Calculated properties

reaction Rh(acac)(CO)2* + O* → Rh(acac)(CO)* + CO2* on Rh(111) precovered with 7.6 O per nm², 1.57 nm² cell, acac: acetylacetonate by RPBE//rev-vdW-DF2 (remark: the layer rearranges into a higher form than its reference, and a lower one may exist; the search may have missed a lower arrangement of the layer; the barrier may be too low, as DFT didn't follow the whole path; DFT didn't follow the whole path) => reaction barrier referenced to the separately adsorbed reactants 1.13 eV
reaction SiH4* + F* → SiH3* + HF* on Mo(110) precovered with 7.1 F per nm², slab cell with a surface area of 1.12 nm² by optB88-vdW//rev-vdW-DF2 (remark: the same calculation in rev-vdW-DF2 missed its lab check on clean surfaces' barriers; the layer rearranges into a higher form than its reference, and a lower one may exist; an adsorbed state may be short-lived; it may split as it lands; only an estimate, as no saddle converged) => reaction barrier referenced to the separately adsorbed reactants 1.43 eV
cyclo[C(C(C)(CH3))CHCHC(CO)CHCH](ads) + O(ads) → cyclo[C(C(C)(CH2))CHCHC(CO)CHCH](ads) + OH(ads) on Ru(10-11) by r²SCAN+rVV10//rev-vdW-DF2 (remark: the same calculation in rev-vdW-DF2 missed its lab check) => reaction barrier referenced to the separately adsorbed reactants 1.26 eV
reaction Ir(MeCp)(chd)* + O* → Ir(cyclo[CH2CHCHCHCHCH])(MeCp)* + OH* on Ir(111) precovered with 5.0 O per nm², 1.61 nm² cell, chd: 1,3-cyclohexadiene by optB88-vdW//rev-vdW-DF2 (remark: the same calculation in rev-vdW-DF2 missed its lab check on clean surfaces' barriers) => reaction barrier referenced to the separately adsorbed reactants 1.09 eV